Cu3Sb (P63/mmc), compare: elements by GGA-PBEsol => V$_0$ (PBEsol) 14.27 Å³/atom, E$_f$ (PBEsol) 0.061 eV per atom; vs experimental value: Cu3Sb (phase not stated): formation enthalpy -2.5 kcal/mol (298 K)
B20 iron monosilicide, without spin polarization by r²SCAN => formation enthalpy -0.27 eV per atom; vs experimental value: FeSi (P213): formation enthalpy -78.5 kJ/mol (298 K)
(331) half-Heusler LiMgSb surface (F-43m, #216) by r²SCAN => γ$_{surf}$ 0.56 J/m²
(11-22) trigonal MgAl$_3$As$_3$Te surface (P3m1, #156) by r2SCAN+rVV10 => γ$_{surf}$ 0.77 J/m²
tetragonal zinc beryllium chloride (Zn$_5$BeCl$_4$) (I-4, #82) by r²SCAN => magnetization M 0.00 μB/atom
(0001) hexagonal Ti$_3$Mo$_2$GeC$_4$ surface (P6$_3$/mmc, #194) by r²SCAN => γ$_{surf}$ 1.79 J/m²
triclinic thulium beryllium oxide (Tm$_2$Be$_2$O$_5$) (P-1, #2), $\mathrm{H_{i}}$ defect by the study of a defect (r2SCAN, against HSE06's band edges) => defect formation enthalpy at mid-gap E$_F$ under the growth conditions most favourable to the defect 0.40 eV
tetragonal NaLiGa$_2$Ge$_2$Se$_8$ (P-4, #81) by r2SCAN+rVV10 => bulk modulus B$_0$ 27 GPa
monoclinic cobalt platinum oxide (CoPt$_2$O) (C2/m, #12) by r²SCAN => bulk modulus B$_0$ 205 GPa
monoclinic TeSe$_5$ (C2, #5) by HSE => computed band-gap energy 1.39 eV
cuprite (copper(I) oxide), (111) surface plane, on: cation by r²SCAN => E$_{ads}$(NH$_3$) on a metal or metalloid ion -1.47 eV
Ba5Ge2N6 (C2/c), (11-1) surface by r2SCAN+rVV10 => ionisation energy 2.23 eV
monoclinic CsBeSi$_3$P$_5$ (C2/c, #15) by r²SCAN => magnetization M 0.00 μB/atom
monoclinic praseodymium scandium hafnium nitride (PrSc$_7$Hf$_8$N$_{16}$) (C2/m, #12) by r²SCAN (remark: 4f moments left out) => magnetization M 0.00 μB/atom
orthorhombic potassium copper nickel oxide (K$_2$CuNiO$_4$) (Pmn2$_1$, #31) by r2SCAN+U, for its lowest face => specific surface energy 0.23 J/m², surface IP 3.82 eV
hexagonal Rb$_2$ZnSiH$_6$ (P6$_3$mc, #186) by HSE => computed direct band gap 4.32 eV
(100) cubic KBaScWO$_6$ surface (F-43m, #216) by r²SCAN => ionisation energy 4.34 eV
tetragonal Zn$_2$SeS (I-42d, #122), $\mathrm{P_{S}}$ defect by r2SCAN, against HSE06's band edges => donor ionisation energy (E$_C$ − E$_D$) 2.72 eV, E$_A$ − E$_V$ 0.72 eV, energy separation between the deepest defect level and the nearest band edge 0.72 eV
cubic mercury cadmium telluride (HgCd$_7$Te$_8$) (F-43m, #216), (210) surface plane by r2SCAN+rVV10 => γ$_{surf}$ 0.52 J/m²
cubic Li$_2$Au$_3$ intermetallic (P4$_1$32, #213) by r²SCAN => bulk modulus B$_0$ 90 GPa
cubic lead rhodium oxide (Pb$_4$Rh$_6$O$_{19}$) (I23, #197), (100) surface plane by r²SCAN => γ$_{surf}$ 0.73 J/m²
trigonal cesium hafnium nitride (CsHf$_6$N$_8$) (P-3m1, #164) by r2SCAN+rVV10 => modulus of rigidity (G) 48 GPa, E-modulus 125 GPa
rhombohedral Sr$_3$Pt$_2$ intermetallic (R-3, #148), (11-20) surface plane by r²SCAN => work function Φ 2.53 eV
cubic antiperovskite Ni$_3$InC by r²SCAN => modulus of rigidity (G) 74 GPa, E-modulus 197 GPa